{"formula": "NNbO₂Sr", "sg": "I4cm, No. 108", "xc": "r²SCAN", "formation energy [eV per atom]": -2.59}
{"formula": "GaInSb₂Se₂Te₄", "sg": "Pm, No. 6", "xc": "rev-vdW-DF2", "formation energy [eV per atom]": -0.21}
{"formula": "rock-salt zinc(II) oxide", "sg": "Fm3̄m, No. 225", "xc": "GGA-PBEsol", "formation energy [eV per atom]": -1.38, "observed": "ZnO (hexagonal, P63mc): formation enthalpy = -350.5 kJ/mol (298 K)"}
{"formula": "AgAl₂CuSe₄", "sg": "Amm2, No. 38", "xc": "PBEsol+D3(BJ)", "formation energy [eV per atom]": -0.44}
{"formula": "AlGeO₅Y", "sg": "Pbam, No. 55", "xc": "r²SCAN+D3(BJ)-ATM", "formation energy [eV per atom]": -3.06}
{"formula": "Ag₄Pt₇", "sg": "C2/m, No. 12", "xc": "LDA", "remark": "doubtful: it includes the strain energy of another functional's geometry", "formation energy [eV per atom]": 0.01}
{"formula": "Co₃Fe₃Pt₂", "sg": "Fmmm, No. 69", "xc": "GGA-PBEsol", "formation energy [eV per atom]": -0.08}
{"formula": "hexagonal YGaO3", "sg": "P63cm", "xc": "SCAN", "remark": "doubtful: it includes the strain energy of another functional's geometry", "formation energy [eV per atom]": -3.06}
{"formula": "LaSO", "sg": "Cmce", "xc": "LDA", "remark": "doubtful: it includes the strain energy of another functional's geometry", "formation energy [eV per atom]": -2.90}
{"formula": "Mg3La3IrPd2", "sg": "P-62m", "xc": "PET-OMat-S (machine-learned potential)", "formation energy [eV per atom]": -0.64}
{"formula": "PtSe₂Te₂Zr", "sg": "Cm, No. 8", "case": "two-dimensional crystal, 1L", "xc": "r²SCAN", "remark": "doubtful: it includes the strain energy of another functional's geometry", "formation energy [eV per atom]": -0.82}
{"formula": "Al2Te3", "sg": "R-3", "xc": "MS2", "remark": "doubtful: it includes the strain energy of another functional's geometry", "formation energy [eV per atom]": -0.40, "observed": "Al2Te3 (phase not stated): formation enthalpy = -78 kcal/mol (298 K, combustion microbomb calorimetry)"}
{"formula": "Bi₅InMg₆", "sg": "P1̄, No. 2", "xc": "HSE", "remark": "doubtful: it includes the strain energy of another functional's geometry", "formation energy [eV per atom]": -0.16}
{"formula": "YNiAlGa", "sg": "Cmc21", "xc": "HSE", "formation energy [eV per atom]": -0.73}
{"formula": "CsH₂KPd", "sg": "I4mm, No. 107", "xc": "MACE-MPA-0 (machine-learned potential)", "formation energy [eV per atom]": -0.25}
{"formula": "SnTa₂W", "sg": "Ama2, No. 40", "xc": "r²SCAN", "formation energy [eV per atom]": 0.00}
{"formula": "AuNiSr₃", "sg": "C2/m, No. 12", "xc": "GGA-PBEsol", "formation energy [eV per atom]": -0.28}
{"formula": "FH₅K₃Sc", "sg": "P1, No. 1", "xc": "LDA", "remark": "doubtful: it includes the strain energy of another functional's geometry", "formation energy [eV per atom]": -0.99}
{"formula": "Ag₃Au", "sg": "C2/m, No. 12", "xc": "LDA", "remark": "doubtful: it includes the strain energy of another functional's geometry", "formation energy [eV per atom]": -0.01}
{"formula": "Ag₃Au₄La₂", "sg": "Fmmm, No. 69", "xc": "HSE", "remark": "doubtful: it includes the strain energy of another functional's geometry", "formation energy [eV per atom]": -0.51}
{"formula": "CaIn₂Pd₄", "sg": "P4₂/mnm, No. 136", "xc": "r²SCAN+rVV10", "formation energy [eV per atom]": -0.56}
{"formula": "CdHg₂SSe₂", "sg": "Cmc2₁, No. 36", "xc": "PET-OMAD-S (machine-learned potential)", "formation energy [eV per atom]": -0.33}
{"formula": "MoCS", "sg": "Cmc21", "xc": "GGA-PBEsol", "formation energy [eV per atom]": 0.20}
{"formula": "AgBa₄Ca", "sg": "P4/mmm, No. 123", "xc": "GGA-PBEsol", "formation energy [eV per atom]": -0.06}
{"formula": "Y2Co3Ge", "sg": "P63/mmc", "xc": "HSE", "remark": "doubtful: it includes the strain energy of another functional's geometry", "formation energy [eV per atom]": 0.00}
{"formula": "BeHfSi", "sg": "P63/mmc", "xc": "LDA", "remark": "doubtful: it includes the strain energy of another functional's geometry", "formation energy [eV per atom]": -0.70}
{"formula": "Bi₂CdMg₃Sb₂Sr₂", "sg": "Cm, No. 8", "xc": "GGA-PBEsol", "formation energy [eV per atom]": -0.63}
{"formula": "SnGe5Se3S3", "sg": "Cm", "xc": "r²SCAN", "remark": "doubtful: it includes the strain energy of another functional's geometry", "formation energy [eV per atom]": -0.18}
{"formula": "ZrMoHfTaC2N2", "sg": "C2/m", "xc": "GGA-PBEsol", "formation energy [eV per atom]": -1.04}
{"formula": "NiPS", "sg": "P2₁/c, No. 14", "xc": "HSE", "remark": "doubtful: it includes the strain energy of another functional's geometry", "formation energy [eV per atom]": -0.36}
{"formula": "GaNi₃Y₄", "sg": "Pmm2, No. 25", "xc": "r²SCAN", "formation energy [eV per atom]": -0.47}
{"formula": "Ca₂GeO₆Ti", "sg": "I4/m, No. 87", "xc": "HSE", "formation energy [eV per atom]": -2.84}